DFT results

When Sb substituting for Te (site 1 of 4) in ZrSeTe (Cm) (1 in 12) is calculated with SG4, the density of states within about 0.4 eV of the Fermi level is 0.280 states/eV per atom.